- Mn2CuAuIn8 (space group P422): DFT-PBE total magnetic moment per atom 0.02 μB/atom
- Al6PAs5 (space group P3m1), constrained to the Ga6PAs5 lattice: SCAN theoretical band gap 1.64 eV
- wurtzite lithium chloride: DFT-r2SCAN theoretical band gap 6.64 eV; vs measured: LiCl (NaCl structure, Fm-3m): band gap 9.4 eV
- Ni4AlSi (space group P-6m2): SevenNet-0 (machine-learned potential) heat of formation -0.52 eV atom⁻¹
- FeCoO2 (space group P3m1), [0001] axis strained uniaxially by +1.5%: DFT-PBEsol cell volume per atom 9.4 Å3/atom
- W2Mo2S5Se3 (space group P3m1), (0001) biaxial strain, ε = +1.2%: r²SCAN+D3(BJ) (remark: without LO-TO splitting) maximum zone-center phonon frequency (no LO-TO splitting) 444 1/cm
- InAl2N3 (space group Cm), +0.8% biaxial strain in the (100) plane: DFT-PBE lattice parameter a 12.00 angstrom, cell parameter along the b axis 3.280 angstrom, lattice parameter c 7.807 angstrom, mass per unit volume 4.712 g/cc, mean nearest-neighbour distance 1.949 angstrom, min. Al–1NN distance 1.862 angstrom
- B1 zirconium mononitride, (001) biaxial strain, ε = +3%: MACE-MPA-0 (machine-learned potential) lowest ω_opt(Γ) (< 0 if imaginary) 355.0 1/cm